DFT results

NaEuAg2Cu2Ge4 in C222; r²SCAN; cell volume per atom: 19.0 Å³/atom
BiTl$_2$FeO$_6$ in P1, triclinic, collinear up-up-down state; HISS; maximum site-projected spin moment: 4.076 μB; total energy with respect to the ferromagnetically initialised state: -5.920 meV per Fe atom
C16H11BrO in P21/c, at 3 GPa; r2SCAN+D3(BJ) (remark: doubtful: the cell isn't fully relaxed); electron band mass: 4.20 mₑ
Ag$_6$Si$_2$O$_7$ in P2/c, monoclinic, +1.5% uniaxial strain parallel to [010]; GGA-PBEsol; 50th-percentile optical transition energy: 4.533 eV; E$_{strain}$: 0.499 meV/atom; uniaxial normal stress (compression negative): 0.987 GPa
InScGe$_2$O$_7$ in C2, monoclinic, C2 ordered phase, 33% dissimilar pairs; GGA-PBEsol; calculated band gap E$_g$: 2.98 eV
CsHg$_2$AlTe$_4$ in I222, orthorhombic; GGA-PBEsol; ΔH$_f$: -0.44 eV atom⁻¹
GaSc$_2$N$_3$ in Cmcm, orthorhombic, Cmcm ordered phase, 22% dissimilar pairs; optB88-vdW; calculated minimum direct energy gap: 1.658 eV
In5GaAl2N2P6 in Cm, +1% uniaxial strain along [001]; MACE-MPA-0 (machine-learned potential); E$_{strain}$: 0.663 meV/atom; uniaxial normal stress (compression negative): 0.990 GPa